When ordered BeGe0.5Si0.5N2 (space group Pm, monoclinic) is calculated with r2SCANh, the formation energy is -1.1 eV/atom.

We ran HSE06 hybrid DFT on NaY(CO3)2 (space group R-3) and found that its formation energy is -2.2 eV/atom.

We ran DFT (PBE) on NaGaSi2O6 clinopyroxene and found that its formation energy is -2.4 eV/atom.

When K2MgH4 (space group I4/mmm, tetragonal) is calculated with r2SCAN meta-GGA, the formation energy is -0.3 eV/atom.

When Sr2MnO2Cl2 (space group I4/mmm, tetragonal) is calculated with r2SCAN+rVV10, the formation energy is -2.7 eV/atom.

We ran r2SCAN meta-GGA on CdZnAs4 (space group F222) and found that its formation energy is -0.1 eV/atom.

When PtGeTe (space group P213, cubic) is calculated with r2SCAN+rVV10, the formation energy is -0.5 eV/atom.

When MnRh3As (space group P4/nmm, tetragonal) is calculated with DFT (PBE), the formation energy is -0.3 eV/atom.

When SrMnO3 (space group C2221) is calculated with DFT (PBEsol), the formation energy is -2.4 eV/atom.

We ran DFT (PBE) on V3B4 (space group Immm, orthorhombic) and found that its formation energy is -0.8 eV/atom. In the lab, V3B4 (Immm) shows a formation enthalpy of -486.6 kJ/mol, or -0.72047 eV/atom (298 K).

We ran r2SCAN meta-GGA on KMn2PS (space group I4mm, tetragonal) and found that its formation energy is -1.0 eV/atom.

We ran r2SCAN meta-GGA on K2HgNiF6 (space group Fm-3m, cubic) and found that its formation energy is -2.4 eV/atom.

When LiSi2N3 (space group Cc, monoclinic) is calculated with DFT (PBE), the formation energy is -1.1 eV/atom.

We ran r2SCAN+U on TlBa2UO6 (space group Fm-3m, cubic) and found that its formation energy is -2.8 eV/atom.

When NaFeCrO5 (space group C2/c, monoclinic) is calculated with r2SCAN+U, the formation energy is -1.8 eV/atom.

When huntite CaMg3(CO3)4 is calculated with r2SCAN meta-GGA, the formation energy is -2.3 eV/atom. In the lab, CaMg3(CO3)4 (R32) shows a formation enthalpy of -4529.6 kJ/mol (huntite, 298.15 K).